DFT results

Within ωB97M-V//r²SCAN+rVV10, SiH2(NEt2)2 adsorbed on bare Si0.5Ge0.5(100), with buckled dimers (p(2×2)) (0.41 intact molecules per nm²) (remark: the same calculation in r2SCAN+rVV10 missed its lab check; one random arrangement of the alloy) is found to have an adsorption energy (negative if bound) of -2.09 eV.
Within RPBE-D3//r²SCAN+rVV10, HfF4 adsorbed on bare monoclinic WO3(001) (coverage 0.92 per nm², intact) (remark: not checked against measurements; partly dissociated, with a bond stretched by over 18%) is found to have an adsorption energy (negative if bound) of -0.05 eV.
Within ωB97M-V//r²SCAN+rVV10, Si(OMe)4 adsorbed on hydroxylated α-Al2O3(0001), with 15.3 bridging OH per nm² (0.73 intact molecules per nm²) (remark: not checked against measurements) is found to have an adsorption energy (negative if bound) of -0.90 eV.
HF on a-SiO2 with 2.1 OSiMe3 and 2.1 OH per nm² (0.69 intact molecules per nm²) was studied in RPBE-D3//r²SCAN+rVV10 (remark: not checked against measurements; distant slab atoms move, so it may depend on the cell's size; one small patch, and a learned potential made the glass; the surface is metastable, as it has a lower form), where its adsorption energy (negative if bound) equals -0.43 eV.
Within RPBE-D3//r²SCAN+rVV10, BCl3 on clean α-MoO3(010) (0.77 intact molecules per nm²) (remark: not checked against measurements) is found to have an adsorption energy (negative if bound) of -0.26 eV.
Within optB88-vdW//rev-vdW-DF2, Br-precovered Mo(110) (6.2 Br per nm²) with adsorbed CH3 (simulation cell of 1.12 nm² in the surface plane) (remark: the same calculation in rev-vdW-DF2 missed its lab check on clean surfaces) is found to have an adsorption energy (negative if bound) of -2.23 eV and a change in adsorption energy from the clean surface (positive if weaker) of 0.35 eV.
adsorbed F atom on CoSi(100) with mixed Co–Si termination was studied in RPBE//rev-vdW-DF2 (remark: the same calculation in rev-vdW-DF2 missed its lab check), where its adsorption energy (negative if bound) equals -4.60 eV and its formation energy (against HF(g) and H2(g)) equals -0.92 eV.
AlMe3 adsorbed on bare rutile SnO2(110) (0.78 intact molecules per nm²) was studied in RPBE-D3//r²SCAN+rVV10 (remark: not checked against measurements; the gap nearly closes, so it's sensitive to the cell and method; depends on the slab's thickness; counts from the monomer, though the vapour can be largely dimers; at best metastable, as a reacted form is lower in r2SCAN+rVV10), where its adsorption energy (negative if bound) equals -1.44 eV.
Within ωB97M-V//r²SCAN+rVV10, pyridine adsorbed on β-Si3N4(0001) with 6.0 OH and 6.0 NH per nm² (0.67 intact molecules per nm²) (remark: not checked against measurements; the surface is metastable, as it has a lower form) is found to have an adsorption energy (negative if bound) of -0.76 eV.
HBr on an isolated monolayer of WS2 (0.72 intact molecules per nm²) was studied in ωB97M-V//r²SCAN+rVV10 (remark: not checked against measurements), where its adsorption energy (negative if bound) equals -0.18 eV.
CH3 adsorbed on Rh(111) precovered with 7.9 CH3 per nm² (1.01 nm² cell) was studied in optB88-vdW//rev-vdW-DF2 (remark: the same calculation in rev-vdW-DF2 missed its lab check on clean surfaces; the layer rearranges into a higher form than its reference, and a lower one may exist; the search may have missed a lower arrangement of the layer), where its adsorption energy (negative if bound) equals -1.30 eV and its change in adsorption energy from the clean surface (positive if weaker) equals 0.69 eV.
MgCp2 adsorbed on amorphous HfO2 with 6.7 OH per nm² (coverage 0.84 per nm², intact) was studied in ωB97M-V//r²SCAN+rVV10 (remark: not checked against measurements; partly dissociated, with a bond stretched by over 18%; one small patch, and a learned potential made the glass), where its adsorption energy (negative if bound) equals -1.66 eV.
CH3C(CH3)NH* on N/Ti-terminated TiN(100) was studied in optB88-vdW//rev-vdW-DF2 (remark: the same calculation in rev-vdW-DF2 missed its lab check), where its adsorption energy (negative if bound) equals -1.13 eV and its formation energy (against CH4(g), NH3(g) and H2(g)) equals 1.95 eV.
Within RPBE-D3//r²SCAN+rVV10, TaCl5 adsorbed on AlN(0001), with NH2 on three in four of the top Al atoms and NH3 on the rest (coverage 1.00 per nm², intact) (remark: not checked against measurements; the slab has an unscreened polarization field) is found to have an adsorption energy (negative if bound) of -0.68 eV.
HfCl4 adsorbate on a clean GaSb(110) substrate (0.63 intact molecules per nm²) was studied in r²SCAN+rVV10 (remark: this method missed its lab check), where its adsorption energy (negative if bound) equals -0.99 eV.
Within HSE06-D3//r²SCAN+rVV10, SiMe4 adsorbed on Si(110), with one H on each top Si atom (0.80 intact molecules per nm²) (remark: not checked against measurements) is found to have an adsorption energy (negative if bound) of -0.37 eV.